- Ge(100)-(2×1):H, one H per surface dimer atom, reaction Ge-H* + SiH2(NEt2)2 → Ge-NEt2* + SiH3(NEt2) (ligand's swap with surface hydrogen), A = 1.28 nm² per surface cell: r2SCAN+rVV10 length of the new Ge-N bond in the product 1.83 Å